With r2SCAN + spin-orbit coupling, we obtain for Ag2CuPSe4 (I-4) (remark: The undoped crystal's own electrons and holes change the coefficient by 10 μV/K or more up to 10¹⁸ per cm³ at 600 K and up to 10¹⁹ at 900 K, and the second set's often at heavier doping and lower temperature too. Those values, of which some even have their sign reversed, hang on the gap, and on giving electrons and holes the same relaxation time. r2SCAN usually makes a gap too narrow. HSE06 gives these bands a gap of 1.22 eV) a σ_a/τ (undoped, 600 K) of 0.025 ×10¹⁸ per Ω m s, a σ_a/τ (undoped, 900 K) of 0.30 ×10¹⁸ per Ω m s, an intrinsic σ/τ along c at 600 K of 0.025 ×10¹⁸ per Ω m s and an intrinsic σ/τ along c at 900 K of 0.29 ×10¹⁸ per Ω m s.
With HSE06 + spin-orbit coupling, we obtain for HfCoP (#62) a 300 K intrinsic carrier concentration of 9.2e+19 per cm³, a 600 K intrinsic carrier concentration of 1.8e+20 per cm³ and a 900 K intrinsic carrier concentration of 3.3e+20 per cm³.
With r²SCAN, we obtain for ZnScCrS4 (#74) (T/K = 600) an ω at 50% κ_ph accumulation of 48 1/cm and an ω at 90% κ_ph accumulation of 140 1/cm.
With r2SCAN+U and HSE06, we obtain for K3V3O8 (#164) a strongest IR peak position of 750 1/cm, an intensity of the strongest IR band of 6888 km/mol, a sum of IR intensities of 12878 km/mol and a highest LO frequency of the IR-active modes of 1011 1/cm.
With r²SCAN, we obtain for orthorhombic CuS (#63) a vibrational free energy at 50 K of 37 meV atom⁻¹, a vibrational free energy at 100 K of 32 meV atom⁻¹, a vibrational free energy at 200 K of 14 meV atom⁻¹, a vibrational free energy at 298 K of -15 meV atom⁻¹, a vibrational free energy at 600 K of -145 meV atom⁻¹ and a vibrational free energy at 1000 K of -376 meV atom⁻¹.
Calculations on SrP8N14 (Cmcm) (at 600 K) with r²SCAN yield an upper cut-off frequency enclosing 50% of the integrated spectral thermal conductivity κ(ω) for 100 nm grains of 188 1/cm and an upper cut-off frequency enclosing 90% of the integrated spectral thermal conductivity κ(ω) for 100 nm grains of 475 1/cm.
With r²SCAN, we obtain for Mg3MoN4 (#31) (T/K = 300) an ω at 50% κ_ph accumulation of 89 1/cm and an ω at 90% κ_ph accumulation of 215 1/cm.
Calculations on Ag2HgGeSeS3 (Cm) with r²SCAN yield a stiffness matrix element C11 of 89.7 GPa, a stiffness matrix element C12 of 33.5 GPa, a stiffness matrix element C13 of 50.6 GPa, a stiffness matrix element C22 of 70.7 GPa, a stiffness matrix element C23 of 43.0 GPa and a stiffness matrix element C33 of 67.8 GPa.
With r²SCAN, we obtain for La2Ni4GeP3 (P-4m2) a ħΩ_p of 3.7 eV, a Fermi-surface rms of the electron group velocity of 0.39 ×10⁶ m/s, a total DOS at the Fermi level (both spins) of 0.55 per eV per atom, a dimensionless electron–phonon coupling (EPC) strength λ of 0.61, a λ_tr of 0.69 and a λ_tr-weighted median phonon energy of 12 meV.
Calculations on PON (I212121) with r²SCAN yield a gravimetric heat capacity at constant volume (298 K) of 0.670 J/g·K.
Calculations on HfCuGe (#139) with PBEsol + spin-orbit coupling yield a ħΩ_p of 4.2 eV, a Fermi-surface rms of the electron group velocity of 0.65 ×10⁶ m/s, a total DOS at the Fermi level (both spins) of 0.26 per eV per atom, a dimensionless electron–phonon coupling (EPC) strength λ of 0.18, a λ_tr of 0.19 and a λ_tr-weighted median phonon energy of 16 meV.
Calculations on Y2MnSnO6 (#146) (T/K = 600) with r2SCAN+U yield a third-order force as a percentage of the second-order force for classical thermal displacements of 22, a Γ_4ph as a percentage of Γ_total for heat-carrying phonons of 9 and an off-diagonal contribution to lattice thermal conductivity in percent of 14.
Calculations on Ca2PbO4 (#55) with r²SCAN yield an O a-axis RMS displacement at 298 K of 0.080 Å, an rms displacement of O along the b axis at 298 K of 0.087 Å and an rms thermal displacement of O atoms parallel to c at 298 K of 0.081 Å.
With r2SCAN + spin-orbit coupling, we obtain for holes in beta-HgCrO4 a Seebeck coefficient α for a doping density of 1e+18/cm³ at 300 K of 581 uV/K, a Seebeck coefficient α for a doping density of 1e+19/cm³ at 300 K of 385 uV/K, a Seebeck coefficient α for a doping density of 1e+20/cm³ at 300 K of 211 uV/K and a Seebeck coefficient α for a doping density of 1e+21/cm³ at 300 K of 110 uV/K.
With r²SCAN, we obtain for AgPtRhO4 (#74) a Rh a-axis RMS displacement at 298 K of 0.062 Å, an rms displacement of Rh along the b axis at 298 K of 0.064 Å, an rms thermal displacement of Rh atoms parallel to c at 298 K of 0.064 Å, an O a-axis RMS displacement at 298 K of 0.077 Å, an rms displacement of O along the b axis at 298 K of 0.076 Å and an rms thermal displacement of O atoms parallel to c at 298 K of 0.078 Å.
With r²SCAN, we obtain for YAB (YAl3(BO3)4) (R32) a temperature derivative of the energy gap at 300 K of -0.59 meV/K, a band gap ZPR of -1182 meV, a total bandgap shift (zero-point + thermal) at 300 K of -1282 meV, a thermal shift of the energy gap on going from 0 to 300 K of -100 meV and a directionally averaged high-frequency permittivity of 3.10.